Computed values

Formula, Case, Theory, Remark, Log10 of the reverse rate constant in s⁻¹ (250 °C), Log10 of the reaction probability per collision (250 °C)
clean W(110), "reaction SiH2(NEt2)2 → SiH(NEt2)2* + H* (SiH2(NEt2)2 = bis(diethylamino)silane) at a full inhibitor layer of aniline (bound by aniline → C6H6N* + ½ H2; 2.0 per nm²), 1.48 nm² cell, gas at 10 Pa", transition-state theory on r2SCAN+rVV10, "not checked against measurements; from a constrained structure, not a true saddle; with estimated vibrations", 10.4, 0.0